triclinic CsNaFe₂Br₈ (space group P1̄, No. 2) was studied in r²SCAN+U+rVV10, where its energy above the convex hull equals 36 meV per atom and its D_calc equals 3.57 g cm⁻³.

trigonal Ba₃InHf₂O₉ (space group P3̄m1, No. 164) was studied in r²SCAN, where its minimum Hf–O interatomic distance equals 2.06 Å, its minimum In–O interatomic distance equals 2.15 Å and its minimum Ba–O interatomic distance equals 2.95 Å.

trigonal HgSbP (space group P3m1, No. 156) was studied in r²SCAN+rVV10, where its bulk modulus equals 38 GPa.

Within r²SCAN, cubic ScZrRhZn (space group F4̄3m, No. 216) is found to have a volume of 17.8 A^3/atom.

Sr5Ir2Ga5 (space group C2/m) was studied in r²SCAN, where its Sr 4d contribution to N(EF) in states per eV per Sr atom equals 0.48, its Ir 5d contribution to N(EF) in states per eV per Ir atom equals 0.50, its Ga 4s contribution to N(EF) in states per eV per Ga atom equals 0.035 and its Ga 4p contribution to N(EF) in states per eV per Ga atom equals 0.84.

Within r²SCAN, hexagonal Fe₂Ga (space group P6̄2m, No. 189) is found to have a real part ε1 of the complex permittivity for 633 nm light of -3.0 and an imaginary part of the dielectric constant at a wavelength of 633 nm of 18.

Within r²SCAN+rVV10, monoclinic Sr₃Pa₂PuP₆ (space group C2/m, No. 12) is found to have a magnetisation μ0M of 0.21 T and an electron spin polarisation at εF of 56 %.

monoclinic Li₃Cr₂PaSe₆ (space group C2/m, No. 12) was studied in r²SCAN, where its magnitude of the spin contribution to the chromium magnetic moment in the presence of SOC equals 3.48 μB, its magnitude of the spin contribution to the protactinium magnetic moment in the presence of SOC equals 0.58 μB and its total spin magnetic moment with spin-orbit coupling equals 7.94 μB per formula unit.

Within r²SCAN+rVV10, tetragonal CsCaIBr₂ (space group I4/mcm, No. 140) is found to have a Vzz at the Cs nucleus of -1.93 ×10²¹ V/m², an asymmetry parameter η of the Cs EFG tensor of 0.00, an absolute value of eQV_zz/h at the cesium nucleus of 0.160 MHz, a highest NQR transition frequency for Cs of 0.034 MHz, a Vzz at the Ca nucleus of 1.45 ×10²¹ V/m² and an asymmetry parameter η of the Ca EFG tensor of 0.00.

Within r²SCAN, tetragonal HfRhIrSn (space group I4̄m2, No. 119) is found to have a bulk modulus of 211 GPa.

monoclinic Sc₆NS₂ (space group P2₁/c, No. 14) was studied in r²SCAN, where its R at λ = 450 nm equals 37 %, its R at λ = 550 nm equals 41 %, its R at λ = 633 nm equals 47 % and its R at λ = 650 nm equals 48 %.

monoclinic MgGa₂Te₂Se₂ (space group C2, No. 5) was studied in r²SCAN+rVV10, where its hole mass 3° off the a-axis equals 0.21 m₀, its hole eff. mass (b direction) equals 1.1 m₀ and its hole effective mass mh* at 3° from the (001) normal equals 7.1 m₀.

monoclinic NaAs (space group P2₁/c, No. 14) was studied in r²SCAN, where its volume equals 23.4 A^3/atom.

Within r²SCAN+rVV10, MnAs4S7 (space group C2/m) is found to have an average Mn Bader charge of 1.27 e, an average As Bader charge of 0.92 e and an average S Bader charge of -0.71 e.

monoclinic Zr₂CoNi (space group P2₁/m, No. 11) was studied in r²SCAN, where its Zr 4d contribution to N(EF) in states per eV per Zr atom equals 0.95, its Co 3d contribution to N(EF) in states per eV per Co atom equals 0.53 and its Ni 3d contribution to N(EF) in states per eV per Ni atom equals 0.37.

Within r²SCAN, cubic ZrFe₁₀B₃ (space group Fm3̄m, No. 225) is found to have a net magnetization of 1.66 μB per atom.

Within r²SCAN, CaAg2PdF6 (space group C2/m) is found to have a minimum Pd–F interatomic distance of 1.96 Å, a minimum Ca–F interatomic distance of 2.21 Å and a minimum Ag–F interatomic distance of 2.25 Å.

orthorhombic ZrIr₆Al₅ (space group Cmmm, No. 65) was studied in r²SCAN, where its ρλ figure of merit along the worst transport axis equals 35.3 ×10⁻¹⁶ Ω m².

Within r²SCAN+rVV10, Ba6Sb2AsTe (space group P21/c) is found to have an absolute value of eQV_zz/h at the arsenic nucleus of 32.2 MHz, a highest NQR transition frequency for As of 17.1 MHz, a Vzz at the Te nucleus of 6.41 ×10²¹ V/m² and an asymmetry parameter η of the Te EFG tensor of 0.95.

Within r²SCAN, cubic MgNi₄Bi (space group F4̄3m, No. 216) is found to have an average Bader volume of Mg of 5.6 Å^3, an average Bader volume of Ni of 13.8 Å^3 and an average Bader volume of Bi of 21.9 Å^3.

LaPtZn (space group Pnma) was studied in r²SCAN, where its plasma energy equals 3.59 eV, its Fermi-surface rms average of vF equals 3.98 ×10⁵ m/s, its resistivity–mean free path product (ρλ) equals 16.4 ×10⁻¹⁶ Ω m², its smallest principal plasma frequency equals 2.48 eV, its maximum plasma energy ħω_p equals 4.44 eV and its resistivity scaling figure of merit ρλ for the best axis equals 10.9 ×10⁻¹⁶ Ω m².

Within r²SCAN, tetragonal La₅Cu₄P₄O₄Cl₂ (space group I4/mmm, No. 139) is found to have a DOS at the Fermi level of 0.22 per eV per atom.

Within r²SCAN, orthorhombic Rb₂SnO₂S (space group Cmcm, No. 63) is found to have an absolute value of eQV_zz/h at the sulfur nucleus of 20.0 MHz and a highest NQR transition frequency for S of 10.0 MHz.

monoclinic Sc₂AlSi₂ (space group C2/m, No. 12) was studied in r²SCAN, where its unscreened plasma energy of the conduction electrons equals 2.87 eV, its minimum Drude plasma frequency over polarization directions equals 2.54 eV, its energy of the lowest-lying plasmon equals 16.27 eV, its total solar absorptance of an opaque surface equals 45 %, its T_vis of a 10 nm film equals 23 % and its spectral width of the hyperbolic regime equals 0.00 eV.